Computed values

[DFT-PBE] ordered Hf0.5Zr0.5GeO4 (space group C222, #21): Voigt–Reuss–Hill shear modulus = 56.22 GPa, Young's modulus (Voigt–Reuss–Hill average) = 151.7 GPa
[DFT-PBEsol] BeZn2S2Se (space group Imm2, #44), (010) facet, 5.6 Å thin film: E_vac − E_CBM = 3.58 eV
[PET-MAD-S 1.6 (machine-learned potential)] ordered TiSi0.5Ge0.5 (space group C2/m, #12) (remark: without LO-TO splitting): maximum zone-center phonon frequency (no LO-TO splitting) = 366 cm⁻¹
[PET-OMat-S (machine-learned potential)] NiSi2 (space group Fm-3m), (111) surface, 9.4 Å film: surface energy = 1.12 J/m²